Calculated properties

With HSE, we obtain for a substitutional Sn impurity at the Hf site (SnHf) in monoclinic HfO2 (charge +1, spin 1/2, about C1 symmetry, nucleus: Hf with 7 O at 2.04 to 2.24 Å, 2.24 Å from the atom with the most spin) (remark: the isotropic part lacks core polarization) a ¹⁷⁷Hf principal hyperfine coupling constant (smallest in magnitude) of -13.1 MHz, an intermediate-magnitude principal value of the ¹⁷⁷Hf hyperfine tensor of -13.9 MHz and a ¹⁷⁷Hf HFC principal value Aii (greatest in magnitude) of -15.6 MHz.